DFT results

crystal	space group	system	functional	remark	result	lab value
FrYO$_2$	P6$_3$/mmc	(11$\bar{2}$0) facet, 8.9 Å film	DFT (r2SCAN)	-	computed minimum vertical band gap 1.950 eV	-
Pd$_6$Au$_5$In	Immm	(001) facet, 6.2 Å film	hybrid DFT (HSE06)	doubtful	near-Fermi-level density of states (DOS, window half-width ≈ 0.2 eV) 0.184 states/eV per atom	-
KCl$_3$	P$\bar{1}$	(001) facet, 22.8 Å film	mTASK	-	ionization potential 7.50 eV	-
Au$_3$Ag$_3$Al$_2$	P$\bar{6}$2m	Cu incorporated on the Au sublattice (Cu$_\text{Au}$), 1 in 9	hybrid DFT (HSE06)	-	near-Fermi-level density of states (DOS, window half-width ≈ 0.4 eV) 0.183 states/eV per atom	-
GaAl$_5$P$_3$Sb$_3$	Pmm2	N incorporated on the P sublattice (N$_\text{P}$) (site 2 of 2), 1 in 6	DFT (LDA)	-	computed ε(lowest unoccupied) − ε(highest occupied) 0.000 eV	-
D022 NbAl$_3$	-	-	DFT (r2SCAN)	-	lattice parameter a 3.834 Å; lattice parameter c 8.577 Å	a = 3.848, c = 8.615 Å (tetragonal)
AlB$_4$N$_5$	I$\bar{4}$	Hg incorporated on the Al sublattice (Hg$_\text{Al}$), 1 in 4	DFT (r2SCAN)	-	lattice parameter a 5.994 Å; lattice parameter c 3.848 Å; ⟨d$_{NN}$⟩ (dopant site, 4-fold coordination) 2.054 Å; atomic volume change ΔΩ/Ω$_0$ 3.138 %	-
LaPd$_5$Ag$_2$	I4/mmm	(100) facet, 8.3 Å film	DFT (r2SCAN)	-	computed VBM–CBM gap 0.00 eV	-
GeSi$_2$	I4$_1$/amd	(110) facet, 12.4 Å film, hydrogen-capped	hybrid DFT (HSE06)	-	z$_{max}$ − z$_{min}$ of the non-H nuclei in the slab 11.02 Å; smallest separation between two non-hydrogen atoms 2.338 Å	-
NaAcTe$_2$	R$\bar{3}$m	(11$\bar{2}$0) facet, 4.7 Å film	hybrid DFT (HSE06)	-	computed minimum vertical band gap 3.115 eV	-
TaTi2SnSe8	P3m1	Bi substituting for Ti (site 2 of 2), 25% Bi	r2SCAN+D3(BJ)	-	near-Fermi-level density of states (DOS, window half-width ≈ 0.4 eV) 0.356 states/eV per atom	-
Al2TaNbO8	Cm	N substituting for O (site 8 of 8), 12.5% N	DFT (r2SCAN)	-	total magnetic moment per cell 1 Bohr magnetons; highest spin moment of any atom 0.584 Bohr magnetons	-